Simulation summary

RbH (rubidium hydride) (R3m), on the lattice of CsH | DFT (PBEsol) | lowest optical phonon frequency at Γ (imaginary shown as negative): 33.01 1/cm | average electronic part of the relative permittivity: 2.834 | polarization-averaged long-wavelength refractive index: 1.683 | extraordinary minus ordinary refractive index: 0.020
ZrTi2CuCd2 (I4/mmm), on the lattice of ZrTi2CuIn2 | DFT (r2SCAN) | mean nearest-neighbour (NN) spacing: 2.871 Å | Cd-site bond length averaged over the 12 nearest neighbours: 3.024 Å
ordered ZnSe₀.₂₅Te₀.₇₅ (R3m) | TASK | theoretical Eg: 1.9 eV
CuPdSc₂ (P4/mmm), on the lattice of Sc2PdAg | DFT (PBEsol) | bulk resistivity at room temperature: 26 μΩ·cm